Simulation summary

| Crystal | Symmetry | System | Functional | Energy of adsorption of OH (r²SCAN meta-GGA) [eV] | Energy of adsorption of OOH (r²SCAN meta-GGA) [eV] | r2SCAN adsorption energy difference (OH minus OOH) [eV] |
|---|---|---|---|---|---|---|
| Ag3As2O7 | P21/c | (20-1) surface, slab: large | DFT (r2SCAN) | 1.38 | 4.30 | -2.92 |
| Pt2AgAu3 | Amm2 | (100) surface, slab: large | DFT (r2SCAN) | 0.63 | 3.78 | -3.15 |
| PtRuSbTe3 | No. 4 | (001) surface plane, slab: large | DFT (r2SCAN) | 0.59 | 3.68 | -3.09 |
| Ni3GaTe2 | P63/mmc | (0001) surface, slab: large | DFT (r2SCAN) | 1.50 | 4.75 | -3.24 |